[Stillinger-Weber (force field)] Cd2HgZnSe4 in P-4m2: B_0 = 56 GPa
[DFT (PBEsol)] Mg-Ru-Zn compound MgRuZn in Imma: B_0 = 130 GPa
[HSE03] NbCo2Pt in Fm-3m (remark: doubtful: the cell is unstable against strain in DFT): B_0 = 207 GPa
[DFT (PBEsol)] Al2Ga4AsP5 in Cm: B_0 = 83 GPa
[DFT (PBEsol)] Ba2ScO3F in P4/nmm: B_0 = 93 GPa
[DFT (PBEsol)] MgNbCu4 in F-43m: B_0 = 146 GPa
[DFT (PBEsol)] MgCaAsN3 in P2_1: B_0 = 122 GPa
[rev-vdW-DF2] BTeF in R3m: B_0 = 27 GPa
[PET-OMAD-S (machine-learned potential)] titanium molybdenum nitride (TiMoN) in P4/nmm: B_0 = 255 GPa
[hybrid DFT (HSE06)] Ba-Mg-Al compound Ba2Mg3Al in R-3m: B_0 = 26 GPa
[PET-MAD-S 1.6+D3(BJ) (machine-learned potential)] B4PAsSb2 in Amm2: B_0 = 130 GPa
[PET-OMAD-S (machine-learned potential)] CaMg2Te3 in Immm: B_0 = 44 GPa
[DFT (PBEsol)] CdLi2SiSeS2Te in P1: B_0 = 39 GPa
[AM05] Zn2Cd2STe3 in P3m1: B_0 = 51 GPa
[PET-MAD-S 1.6 (machine-learned potential)] lanthanum platinum phosphide (LaPtP) in I4_1md: B_0 = 98 GPa
[PET-MAD-S 1.6 (machine-learned potential)] hafnium palladium nitride (Hf2PdN) in P6_3/mmc: B_0 = 177 GPa
[PET-MAD-S 1.6 (machine-learned potential)] CaGa2SiN4 in I-42m: B_0 = 160 GPa
[PET-OMAD-S (machine-learned potential)] epsilon-ZrH2 in I4/mmm: B_0 = 128 GPa; vs experimental value: bulk modulus = 125 GPa
[MACE-MPA-0 (machine-learned potential)] lanthanum tin lead oxide (La4Sn3PbO4) in I4mm: B_0 = 61 GPa
[MACE-MPA-0+D3(BJ) (machine-learned potential)] AgAlSnTeS3 in P1: B_0 = 34 GPa
[SevenNet-0 (machine-learned potential)] BiMg2SbO6 in R-3: B_0 = 118 GPa
[DFT (PBEsol)] CoInO4 in P21/c: B_0 = 126 GPa
[HSE12s] Ti-Cu-Ag compound TiCuAg in I4mm: B_0 = 107 GPa
[DFT (PBEsol)] Mo-Au-Zn compound MoAu3Zn2 in P4/mmm: B_0 = 171 GPa
[DFT (r2SCAN)] sodium lithium tin iodide (NaLiSn2I6) in R3: B_0 = 10 GPa
[PET-MAD-S 1.6 (machine-learned potential)] CsK3Te2 in P-4m2: B_0 = 13 GPa
[DFT (PBEsol)] calcium silver gold oxide (Ca2AgAuO4) in C2/m: B_0 = 104 GPa
[DFT (LDA)] calcium strontium oxide (Ca2SrO3) in P-3m1: B_0 = 120 GPa
[DFT (PBEsol)] lithium indium zirconium selenide (LiInZrSe3) in P2_1/m: B_0 = 32 GPa
[DFT (PBEsol)] KCdP in P-6m2: B_0 = 34 GPa
[hybrid DFT (HSE06)] mercury beryllium sulfide (HgBe4S5) in I-4m2: B_0 = 89 GPa
[MACE-MPA-0 (machine-learned potential)] Ta-Nb-V-W compound TaNbVW in F-43m: B_0 = 220 GPa